Simulation summary

When IrRuRh4Ni2Al8 in Imm2, orthorhombic is calculated with RPA@r²SCAN, the formation energy is -0.90 eV per atom.
When Pt4Cu5Ge in P-1 is calculated with GGA-PBEsol, the formation energy is -0.23 eV per atom.
When LaAgF4 in P4/mmm is calculated with GGA-PBEsol, the formation energy is -3.01 eV per atom.
When arsenopyrite-type rhodium diphosphide is calculated with SCAN+rVV10 (remark: doubtful: it includes the strain energy of another functional's geometry), the formation energy is -0.76 eV per atom.
When La6CN2O3 in C2/m is calculated with r²SCAN, the formation energy is -2.15 eV per atom.
When HfZrTiNi in I4/mmm is calculated with optB88-vdW (remark: doubtful: it includes the strain energy of another functional's geometry), the formation energy is -0.20 eV per atom.
When Ba4Zn2AgAl in Pmm2, orthorhombic is calculated with PET-OMat-S (machine-learned potential), the formation energy is -0.18 eV per atom.
When Rb2PbGe2Se4 in C2/m is calculated with r²SCAN, the formation energy is -0.75 eV per atom.
When Ta3Nb5C6Si2 in P3m1, trigonal is calculated with r²SCAN, the formation energy is -0.66 eV per atom.
When SrPbBaBN3 in I4/mmm, tetragonal is calculated with vdW-DF3-opt1, the formation energy is -0.71 eV per atom.
We ran GGA-PBEsol on V3PtN in C2/m, monoclinic and found that its formation energy is -0.84 eV per atom.
We ran MACE-MPA-0 (machine-learned potential) on Hf4Pd2Ag3Au3 in I4mm, tetragonal and found that its formation energy is -0.47 eV per atom.
When Ag5In2Sn in Pmmm, orthorhombic is calculated with GGA-PBEsol, the formation energy is -0.02 eV per atom.
When GaAl2AsSb2 in I-4m2, tetragonal is calculated with GGA-PBEsol, the formation energy is -0.20 eV per atom.
We ran optPBE-vdW on RuPd3Ge4 in Pm, monoclinic and found that its formation energy is -0.35 eV per atom.
When Hf2SnSSe5 in Cm, monoclinic is calculated with DFT-LDA (remark: doubtful: it includes the strain energy of another functional's geometry), the formation energy is -0.97 eV per atom.
When Hf6FeAs2 in P-62m, hexagonal is calculated with PET-OMat-S (machine-learned potential), the formation energy is -0.61 eV per atom.
When SbSe in C2/m, monoclinic is calculated with MACE-MPA-0 (machine-learned potential) (remark: doubtful: it includes the strain energy of another functional's geometry), the formation energy is -0.14 eV per atom.
We ran DFT-LDA on distrontium stannate in Cmce, orthorhombic (remark: doubtful: it includes the strain energy of another functional's geometry) and found that its formation energy is -2.75 eV per atom.
When Pb5Se4Te in I4/mmm, tetragonal is calculated with r²SCAN+SOC (remark: doubtful: it includes the strain energy of another functional's geometry), the formation energy is -0.52 eV per atom.
When Sc2PdZn6 in C2/m is calculated with HSE (remark: doubtful: it includes the strain energy of another functional's geometry), the formation energy is -0.38 eV per atom.
We ran r²SCAN on Ga4AlSb5 in I-4, tetragonal (remark: doubtful: it includes the strain energy of another functional's geometry) and found that its formation energy is -0.23 eV per atom.
When NaTiAlTaO6 in R3, rhombohedral is calculated with N12, the formation energy is -2.61 eV per atom.
When V5Pt4Ni in P4/mmm, tetragonal is calculated with GGA-PBEsol, the formation energy is -0.49 eV per atom.